Q: What does r²SCAN + SOC give for holes in the valence band of Mo3Se4S2 [P3m1] (remark: The undoped crystal's own electrons and holes change the coefficient by 10 μV/K or more up to 10¹⁸ per cm³ at 600 K and up to 10¹⁹ at 900 K, and the second set's often at heavier doping and lower temperature too. Those values, of which some even have their sign reversed, hang on the gap, and on giving electrons and holes the same relaxation time. r2SCAN usually makes a gap too narrow. HSE06 gives these bands a gap of 0.83 eV)?
A: The thermopower at 900 K for a doping level of 1e+18 cm⁻³ is -64 μV/K, the thermopower at 900 K for a doping level of 1e+19 cm⁻³ is 217 μV/K, the thermopower at 900 K for a doping level of 1e+20 cm⁻³ is 299 μV/K and the thermopower at 900 K for a doping level of 1e+21 cm⁻³ is 138 μV/K.

Task: estimate the HSE06 hybrid DFT result for Fe5CuO8 [F-43m].
Answer: high-frequency dielectric constant 7.02, n 2.65, optical birefringence 0.000, R (below E_g) 0.204 and electronic polarizability 23.9 Å³ per formula unit

Q: What does r2SCAN meta-GGA give for Cu2BS3 [Cc]?
A: The average self-force constant of Cu is 99 N/m, the average self-force constant of B is 203 N/m and the average self-force constant of S is 202 N/m.

Task: estimate the r2SCAN meta-GGA result for TiRhMnSe4 [Cm].
Answer: formation energy -0.9 eV per atom

Task: estimate the r²SCAN+rVV10 and r²SCAN result for InY2Cl7 [Pnma].
Answer: frequency of the most intense IR-active phonon 232 1/cm, intensity of the strongest IR band 507 km/mol, total integrated IR intensity 2000 km/mol and highest polar LO phonon frequency 299 1/cm

Q: What does r2SCAN meta-GGA give for NaBS2 [R-3c]?
A: The frequency of the most intense IR-active phonon is 889 1/cm, the intensity of the strongest IR band is 1019 km/mol, the total integrated IR intensity is 1525 km/mol and the highest polar LO phonon frequency is 946 1/cm.

Task: estimate the r2SCAN meta-GGA result for Be4BaLi2O6 [P4/ncc] (at T = 600 K).
Answer: κ_L along a in a single 100 nm grain 2.8 W m-1 K-1, κ_L ∥ b (within one 100 nm grain) 2.8 W m-1 K-1 and grain-interior phonon thermal conductivity parallel to c at 100 nm grain size 2.8 W m-1 K-1

Q: What does r2SCAN meta-GGA give for In2BeS4 [I-42m] (at T = 600 K)?
A: The κ_L is 5.0 W m-1 K-1, the lattice thermal conductivity without isotope scattering is 5.0 W m-1 K-1, the κ_L at 100 nm grain size is 2.5 W m-1 K-1, the lattice thermal diffusivity α_L is 2.9 mm²/s, the volumetric specific heat at constant volume is 1.74 MJ/(m³ K) and the anharmonic phonon line width in % of frequency (heat-capacity-weighted average) is 3.3.